orthorhombic ordered AgGa0.5Al0.5S2 (space group Fmm2) / r2SCAN+rVV10 / total energy with respect to the I-4-ordered phase: 34.46 meV atom⁻¹
Cd2SnGeAs4 (space group Fmm2) / PBEsol / total energy with respect to the I-4-ordered phase: 35.81 meV atom⁻¹
Be2SnSiN4 (space group Aem2) / r2SCAN (remark: doubtful: it includes the strain energy of another functional's geometry) / total energy with respect to the I-4-ordered phase: 49.79 meV atom⁻¹
Ag2PbGeS4 (space group Fmm2) / PBE (remark: doubtful: it includes the strain energy of another functional's geometry) / total energy with respect to the I-4-ordered phase: -26.43 meV atom⁻¹
orthorhombic ordered AgAl0.5Ga0.5Se2 (space group Aem2) / PBE+D3(BJ) (remark: doubtful: it includes the strain energy of another functional's geometry) / total energy with respect to the I-4-ordered phase: 51.28 meV atom⁻¹
orthorhombic zinc indium selenide (space group Fmm2) / PET-OMAD-S+D3(BJ) (machine-learned potential) / total energy with respect to the I-4-ordered phase: 4.368 meV atom⁻¹
Ag2ZnSnTe4 (space group Fmm2) / PBEsol / total energy with respect to the I-4-ordered phase: 16.99 meV atom⁻¹
tetragonal ordered Sr0.5Ca0.5Zr0.5Ti0.5O3 (space group P-42c) / MACE-MPA-0 (machine-learned potential) / total energy with respect to the I-4-ordered phase: 13.47 meV atom⁻¹
In2GaAlN4 (space group Aem2) / LAK (remark: doubtful: it includes the strain energy of another functional's geometry) / total energy with respect to the I-4-ordered phase: 8.865 meV atom⁻¹
tetragonal BaSrTiSnO6 (space group P42/mmc) / rigid-ion Morse (force field) (remark: doubtful: the cells may differ in a second way, such as a distortion that only some of them made, so their differences needn't come from the stated change) / total energy with respect to the I-4-ordered phase: -2.436 meV atom⁻¹
orthorhombic ordered Sn0.25Ge0.625Si0.125 (space group Aem2) / PBEsol / total energy with respect to the I-4-ordered phase: 6.455 meV atom⁻¹
orthorhombic ordered In0.25Ga0.25Al0.5N (space group Ama2) / LDA (remark: doubtful: it includes the strain energy of another functional's geometry) / total energy with respect to the I-4-ordered phase: 1.899 meV atom⁻¹
MgAg2SiS4 (space group I-42m) / PBEsol / total energy with respect to the I-4-ordered phase: 15.87 meV atom⁻¹
orthorhombic ordered MgSn0.5Si0.5N2 (space group Aem2) / HSE06 (remark: doubtful: it includes the strain energy of another functional's geometry) / total energy with respect to the I-4-ordered phase: 45.74 meV atom⁻¹
orthorhombic Ag2CdGeSe4 (space group Fmm2) / PET-OMat-S (machine-learned potential) / total energy with respect to the I-4-ordered phase: 7.593 meV atom⁻¹
orthorhombic AgCuIn2Se4 (space group Ama2) / PBE / total energy with respect to the I-4-ordered phase: 36.62 meV atom⁻¹
triclinic Ag2ZnSiSe4 (space group P1) / r2SCAN+D3(BJ) (remark: doubtful: it includes the strain energy of another functional's geometry) / total energy with respect to the I-4-ordered phase: 38.75 meV atom⁻¹
orthorhombic Ag2MgGeS4 (space group Aem2) / PBEsol / total energy with respect to the I-4-ordered phase: 9.853 meV atom⁻¹
orthorhombic cadmium gallium selenide (space group Fmm2) / PBEsol / total energy with respect to the I-4-ordered phase: 15.19 meV atom⁻¹
orthorhombic cadmium indium selenide (space group Fmm2) / PET-MAD-S 1.6 (machine-learned potential) / total energy with respect to the I-4-ordered phase: 3.382 meV atom⁻¹
orthorhombic WZrS4 (space group P2221) / PBE / total energy with respect to the I-4-ordered phase: -31.95 meV atom⁻¹
orthorhombic zinc gallium telluride (space group Aem2) / HSE06+D3(BJ) (remark: doubtful: it includes the strain energy of another functional's geometry) / total energy with respect to the I-4-ordered phase: 9.966 meV atom⁻¹
orthorhombic zinc thiogallate (space group Aem2) / PBEsol (remark: doubtful: it includes the strain energy of another functional's geometry) / total energy with respect to the I-4-ordered phase: 14.09 meV atom⁻¹
CdIn2S4 (space group Ama2) / PBEsol / total energy with respect to the I-4-ordered phase: 18.41 meV atom⁻¹
orthorhombic CZTSe (space group Aem2) / PET-OMat-S (machine-learned potential) / total energy with respect to the I-4-ordered phase: 54.30 meV atom⁻¹